Calculated properties

[r2SCAN on HSE06 geometries] quartz (silicon(IV) oxide) in P3₂21, no. 154, substitutional copper on the silicon site, charge 0, spin 3/2, about C2 symmetry, nucleus: Cu with 4 O at 1.78 to 1.79 Å, part of the defect and with the most spin (remark: not checked against measurements): quadrupole coupling eQVzz/h of ⁶³Cu = 5.39 MHz